orthorhombic Ge₇Se₇SnTe (space group Pmm2, #25), neutral Va_Se (site 3 of 5), 32-atom host supercell
functional: DFT-HSE06
theoretical widest gap near the Fermi level: 0.229 eV
net spin moment of the cell: 0.000 μB
largest spin moment on one atom: 0.000 μB